Simulation summary

bare TiN(100), RuO4 adsorbed on a full inhibitor layer of butanoic acid (bound by nPrCOOH → C4H7O2* + ½ H2; 5.6 per nm²), 1.78 nm² cell by transition-state theory on r2SCAN+rVV10 (remark: not checked against measurements; each molecule is taken to wait as the bound ion; the adsorbed precursor is ionized, so this holds only at about one per cell; with estimated vibrations) => Arrhenius activation energy Ea,des for desorption of the intact molecule, T = 250 °C 1.16 eV, log10 of the desorption prefactor of the molecularly adsorbed species in s⁻¹ at 250 °C 15.4, log10(k_des/s⁻¹) for molecular desorption at 150 °C 1.5, log10(k_des/s⁻¹) for molecular desorption at 250 °C 4.2, log10(k_des/s⁻¹) for molecular desorption at 350 °C 6.0
amorphous SiO2 surface bearing 4.1 OH groups per nm², reaction O-[C3H9Si]* + GaCl3 → O-GaCl2* + [C3H9Si]Cl at a full inhibitor layer of (dimethylamino)trimethylsilane (bound by SiMe3(NMe2) + H* → SiC3H9* + C2H7N; 2.8 per nm²), less one molecule per cell,, surface cell area 1.45 nm², p = 10 Pa by transition-state theory on r2SCAN+rVV10 (remark: not checked against measurements; one patch of a glass that a learned potential made; the slab has a lower form; with estimated vibrations) => common logarithm of the net per-site reaction rate in s⁻¹ at 150 °C, competition from other reactions ignored -6.7, common logarithm of the net per-site reaction rate in s⁻¹ at 250 °C, competition from other reactions ignored -5.4, common logarithm of the net per-site reaction rate in s⁻¹ at 350 °C, competition from other reactions ignored -4.7